{"formula": "Ta5Nb4", "sg": "I4/mmm", "case": "+1.5% uniaxial strain along [001]", "xc": "DFT (r2SCAN)", "mean transverse strain [%]": -0.513}
{"formula": "MgPb3S2SeTe", "sg": "I4mm", "case": "+0.8% uniaxial strain along [110]", "xc": "DFT (r2SCAN)", "mean transverse strain [%]": -0.267}
{"formula": "In2AlSb3", "sg": "I4/mmm, tetragonal", "case": "+1.5% axial strain in the [110] direction", "xc": "DFT (r2SCAN)", "mean transverse strain [%]": -0.328}
{"formula": "Ta2WB6", "sg": "R-3m, rhombohedral", "case": "-2% axial strain in the [11-20] direction", "xc": "DFT (r2SCAN)", "mean transverse strain [%]": 0.564}
{"formula": "Hf2Zr2N3", "sg": "R3m, rhombohedral", "case": "-1.6% axial strain in the [0001] direction", "xc": "DFT (r2SCAN)", "mean transverse strain [%]": 0.424}
{"formula": "CaYPd4Si2P2", "sg": "P4mm, tetragonal", "case": "+3% axial strain in the [110] direction", "xc": "DFT (r2SCAN)", "mean transverse strain [%]": -1.000}
{"formula": "Fe4CoIn2", "sg": "R-3m", "case": "-0.75% uniaxial strain along [0001]", "xc": "DFT-PBEsol", "mean transverse strain [%]": 0.197}
{"formula": "Zr3Pd2NiAl3", "sg": "P-62m, hexagonal", "case": "+0.5% axial strain in the [11-20] direction", "xc": "DFT (r2SCAN)", "mean transverse strain [%]": -0.172}
{"formula": "ordered Ba0.5Sr0.5Co2O4", "sg": "P-3, trigonal", "case": "+1.5% axial strain in the [0001] direction", "xc": "DFT-PBEsol", "mean transverse strain [%]": -0.467}
{"formula": "ordered Y3Ru2Zn0.5Cd0.5", "sg": "P4/mmm, tetragonal", "case": "-2.25% axial strain in the [001] direction", "xc": "DFT (r2SCAN)", "mean transverse strain [%]": 0.627}
{"formula": "alpha-silver gallium oxide", "sg": "R-3m, rhombohedral", "case": "+0.8% axial strain in the [0001] direction", "xc": "hybrid DFT (HSE06)", "mean transverse strain [%]": -0.169}
{"formula": "Mn2AgAl3", "sg": "P4/mmm, tetragonal", "case": "-4.5% axial strain in the [001] direction", "xc": "DFT-PBEsol", "mean transverse strain [%]": 1.645}